Simulation summary

Calculations on CH3C(C)NH2_ads on platinum (111) with optB88-vdW//rev-vdW-DF2 (remark: the same calculation in rev-vdW-DF2 missed its lab check) yield an E_f [CH4(g)/NH3(g)/H2(g) reference] of 1.95 eV. With PBEsol, we obtain for the band of the symmetric Si-C stretch of CH3 bonded to Si (one mode per cell) at the reacting site after the step S-H* + SiMe3(NMe2) → S-SiMe3* + HNMe2 on ZnS(110) (B3 structure) with a partially dissociated H2S layer (1:1 with surface Zn, one-third present as SH + H) (1.2 nm² surface cell) (remark: not checked against measurements; the product may have lower forms) an infrared intensity per cell for polarization perpendicular to the surface of 6.4 km/mol. With PBEsol ΔSCF on HSE06 geometries, we obtain for an O atom (bonded to 2 Si at 1.56 to 1.71 Å with an angle of 134°; 1.8 Å from the defect's centre; 5.9 Å into the amorphous SiO2 from the other interface) at an O vacancy (charge +2; 5.8 Å into the amorphous SiO2 from the interface) in a stack of o-Hf0.5Zr0.5O2(100)/a-SiO2 heterostructure (remark: atoms' shifts narrowly missed their lab check; one small model of the interface; the alloy is an ordered stand-in; a final state kept from drawing electrons into an empty level; includes this model's interface dipole) an O 1s core-level binding-energy shift relative to the mean line inside the defect-free orthorhombic Hf0.5Zr0.5O2 of 4.33 eV, an initial-state part of the O 1s CLS referenced to the defect-free o-Hf0.5Zr0.5O2 mean line of 3.01 eV and an O 1s core-level shift due to final-state effects, taking as reference the mean line inside the defect-free orthorhombic Hf0.5Zr0.5O2 film of 1.32 eV. Calculations on TiCl4* → TiCl3* + Cl* on Si-terminated C54-TiSi2(111) with preadsorbed CH3 at 8.8 nm⁻² (supercell area of 1.36 nm²) with harmonic transition-state theory on optB88-vdW//rev-vdW-DF2 (remark: the same calculation in rev-vdW-DF2 missed its lab check on clean surfaces' barriers; the surface itself rearranges; may include a further rebuilding of the surface; may be too fast, as any rise to the separated fragments isn't counted) yield a log10 γ (reaction probability per gas-phase collision with the surface, no blocking by the layer, 300 °C) of -12.1. With PBEsol on rescaled r2SCAN geometries, we obtain for a freestanding 0.69-nm-thick (100)-oriented thin film of NbAs (niobium arsenide) (space group I41md) (slab of 4 atomic layers, ordered N adlayer (2.4 atoms/nm²) on the top surface, 300 K, transport along [010]) (remark: not checked against measurements; functionals differ widely on its moments) a ballistic-limit G/W (chemical potential shift Δμ = -0.2 eV) of 2.97 G₀/nm, a ballistic-limit G/W (chemical potential shift Δμ = -0.1 eV) of 3.14 G₀/nm, a ballistic-limit G/W (chemical potential shift Δμ = +0.1 eV) of 1.81 G₀/nm and a ballistic-limit G/W (chemical potential shift Δμ = +0.2 eV) of 1.75 G₀/nm. Calculations on S substituting for As at the As core of a 90° Shockley partial in AlAs (aluminum arsenide) (space group F-43m) (Burgers vector 1/6⟨112⟩, line along ⟨110⟩, glide plane (111), core structure: glide set, with the double-period reconstruction, one defect per 16.1 Å of line) with r2SCAN (remark: this method missed its lab check in Si; includes the potential of a charged line, which depends on the cell) yield a segregation energy from the bulk (charge state +1) to the dislocation core (charge state -1), Fermi level at mid-gap, sign chosen so that positive means attraction of 1.09 eV and a binding energy to the dislocation in charge state +1 (positive = attractive) of 0.06 eV. Calculations on a Ga atom (bonded to 4 O; 3.58 Å from the defect) at an O vacancy holding one H (charge -1; as H on metal; the missing O was bonded to 4 Zn; nearest metals Zn at 1.6 Å, Zn at 1.8 Å, Zn at 1.8 Å, Zn at 2.3 Å and Zn at 3.1 Å) in amorphous oxide with a metal composition of In:Ga:Zn = 1:3:6 with r2SCAN (remark: such values missed their lab check; a learned potential made the glass; metals trap two of the electrons, and in HSE06 such forms are almost never as stable as charge +1) yield a gallium-71 quadrupolar coupling C_Q of 16.3 MHz and a quadrupole asymmetry parameter η of 0.47. Calculations on a Zn atom (bonded to 4 O; 3.90 Å from the defect) at an O vacancy (charge 0; the missing O was bonded to 2 In and 2 Zn; nearest metals In at 1.9 Å, In at 1.9 Å, Zn at 2.2 Å, Zn at 2.3 Å and Ga at 3.4 Å) in a-InGaZnO4 (cooling rate 3 K/ps) with LAK on r2SCAN geometries (remark: such values missed their lab check; a learned potential made the glass; the sign means little, as η is near 1) yield a zinc-67 quadrupolar coupling C_Q of 15.2 MHz. With DD-PBE0 on HSE06 geometries, we obtain for a defect pair of C at the O position and Cu in an interstitial position (C_O–Cu_i) in monoclinic hafnia (space group P21/c) (charge 0, spin 1/2, on the O site with 4 Hf at a mean 2.20 Å, about C1 symmetry, nucleus: O with 4 Hf at 2.11 to 2.27 Å, 2.73 Å from the atom with the most spin) an isotropic hyperfine parameter a for ¹⁷O of -8.06 MHz, an anisotropic part b of the ¹⁷O hyperfine interaction (A∥ = a_iso + 2b) of -2.77 MHz, a nuclear quadrupole coupling constant of ¹⁷O of 0.73 MHz and a spin-up minus spin-down electron count in the atom's Voronoi cell of 0.017 electrons. With G0W0@ωB97X-D3(BJ)//ωB97X-D3(BJ), we obtain for gaseous ZnEtPh (name: ethyl(phenyl)zinc) (remark: not checked against measurements) an electron binding energy of occupied level 2, numbered downward from the highest with degenerate levels taken together of 9.1 eV, an electron binding energy of occupied level 3, numbered downward from the highest with degenerate levels taken together of 10.8 eV, an electron binding energy of occupied level 4, numbered downward from the highest with degenerate levels taken together of 11.9 eV, an electron binding energy of occupied level 5, numbered downward from the highest with degenerate levels taken together of 12.3 eV, an electron binding energy of occupied level 6, numbered downward from the highest with degenerate levels taken together of 12.3 eV and an electron binding energy of occupied level 7, numbered downward from the highest with degenerate levels taken together of 12.6 eV. With RPBE//r2SCAN+rVV10, we obtain for the reaction Ge(hfac)* + Hhfac(g) → Ge(hfac)2* + H* (on O) at a top Ge atom (originally bonded to 5 O) on GeO2 (rutile, P4₂/mnm, clean (110) surface) (1.43 nm² supercell) (remark: not checked against measurements; a state may be metastable; sensitive to the slab's thickness) a ΔE of ligand uptake of 1.55 eV. Calculations on a surface Mo atom (bonded to 10 Mo, and to O of the adsorbate; 0.1 Å above the adsorbate-free surface's top heavy atom; one of 2 alike) beside intact adsorbed SiPh(OMe)3 on bare Mo(110) (coverage 0.65 per nm²) with RPBE ΔSCF on r2SCAN+rVV10 geometries (remark: its lab check passed, but had no case like this) yield a Mo 3d5/2 core-level binding energy relative to E_F (calibrated against one experimental peak) of 227.81 eV and a XPS chemical shift of Mo 3d5/2 from the substrate component of -0.09 eV.